According to PET-OMat-S (machine-learned potential), HfScLu$_{3}$N$_{4}$ [Cm] (shear strain of +3% between the [010] and [100] directions) has a strain energy per atom of 4.380 meV atom⁻¹ and a shear stress σ$_{s}$ of 3.214 GPa.
According to PET-MAD-S 1.6 (machine-learned potential), NbP$_{2}$ [C2/m] (-3% (010) biaxial strain, out-of-plane dimension fixed) has a strain energy per atom of 39.35 meV atom⁻¹ and an avg. in-plane stress (+ = tension) of -14.24 GPa.
At the PET-MAD-S 1.6+D3(BJ) (machine-learned potential) level, ordered In$_{0.75}$Al$_{0.25}$P$_{0.75}$As$_{0.25}$ [P3m1] (under biaxial strain of -2.25% in the (0001) plane) shows a strain energy per atom of 11.72 meV atom⁻¹ and an avg. in-plane stress (+ = tension) of -3.483 GPa.
At the MACE-MPA-0+D3(BJ) (machine-learned potential) level, ordered CdSnP$_{0.5}$Sb$_{1.5}$ [C2] (under biaxial strain of -1.2% in the (001) plane) shows a strain energy per atom of 1.223 meV atom⁻¹ and an avg. in-plane stress (+ = tension) of -0.511 GPa.
At the MS1 level, ordered In$_{0.75}$Ga$_{0.25}$Sb [I$\bar{4}$2m] (-2% [110] uniaxial strain) shows a strain energy per atom of 2.894 meV atom⁻¹ and a uniaxial stress (+ tensile, − compressive) of -1.235 GPa.
According to EAM (force field), NiPd$_{6}$Co$_{2}$ [Fmmm] (under biaxial strain of +0.75% in the (001) plane) has a strain energy per atom of 0.772 meV atom⁻¹ and an avg. in-plane stress (+ = tension) of 1.171 GPa.
At the r2SCAN+D3(BJ) level, RuO$_{4}$ [C2/c] (+2% (001) biaxial strain, out-of-plane dimension fixed) shows a strain energy per atom of 0.658 meV atom⁻¹ and an avg. in-plane stress (+ = tension) of 0.683 GPa.
At the PBEsol level, SnS$_{2}$ [Fd$\bar{3}$m] (shear strain of +1.2% between the [001] and [110] directions) shows a strain energy per atom of 0.359 meV atom⁻¹ and a shear stress σ$_{s}$ of 0.417 GPa.
According to PET-OMat-S (machine-learned potential), Co$_{6}$Mn$_{5}$Ge [Immm] (uniaxial ε_[001] = +2%, ε$_{⊥}$ = 0) has a strain energy per atom of 4.868 meV atom⁻¹ and a uniaxial stress (+ tensile, − compressive) of 6.614 GPa.
At the PET-OMat-S+D3(BJ) (machine-learned potential) level, As2SSe2 [R-3m] (+2.4% uniaxial strain along [11-20], other dimensions held) shows a strain energy per atom of 4.011 meV atom⁻¹ and a uniaxial stress (+ tensile, − compressive) of 2.331 GPa.
According to r2SCAN, antiperovskite SnCa$_{3}$O [Pm$\bar{3}$m] (+1.5% (110) biaxial strain, out-of-plane dimension fixed) has a strain energy per atom of 4.354 meV atom⁻¹ and an avg. in-plane stress (+ = tension) of 2.192 GPa.
At the r2SCAN level, PbCdSnTe3 [P3m1] (+3.6% biaxial strain in the (0001) plane) shows a strain energy per atom of 15.97 meV atom⁻¹ and an avg. in-plane stress (+ = tension) of 2.195 GPa.